Within B3LYP-D3(BJ) saddle energies with OrbMol vibrations in transition-state theory and a hole-coating simulation, SnEt2(NMe2)2, 200 °C is found to have a log10 of the saturation exposure for the hole, in Pa·s of 1.52.

Within B3LYP-D3(BJ) saddle energies with OrbMol vibrations in transition-state theory and a hole-coating simulation, Me2NSiHF2 (T = 450 °C) is found to have a log10 of the saturation exposure for the hole, in Pa·s of 4.33 and a log10 fractional coverage, slower-reacting surface of -2.91.

SiH3NHCH3 at 250 °C was studied in B3LYP-D3(BJ) saddle energies with OrbMol vibrations in transition-state theory and a hole-coating simulation, where its log10 of the saturation exposure for the hole, in Pa·s equals 5.23.

Ge(iPr)Cl2(NHEt), 200 °C was studied in B3LYP-D3(BJ) saddle energies with OrbMol vibrations in transition-state theory and a hole-coating simulation, where its log10 of the saturation exposure for the hole, in Pa·s equals 2.97 and its log10 fractional coverage, slower-reacting surface equals -0.39.

GeMe2(NMe2)2, 150 °C was studied in B3LYP-D3(BJ) saddle energies with OrbMol vibrations in transition-state theory and a hole-coating simulation, where its log10 of the saturation exposure for the hole, in Pa·s equals 1.53.

B(OMe)2(N1CC1), 450 °C was studied in B3LYP-D3(BJ) saddle energies with OrbMol vibrations in transition-state theory and a hole-coating simulation, where its log10 of the saturation exposure for the hole, in Pa·s equals 4.82 and its log10 fractional coverage, slower-reacting surface equals -2.46.

Within B3LYP-D3(BJ) saddle energies with OrbMol vibrations in transition-state theory and a hole-coating simulation, SiMe(tBu)2(OMe), 400 °C is found to have a log10 of the saturation exposure for the hole, in Pa·s of 12.4 and a log10 fractional coverage, slower-reacting surface of -4.36.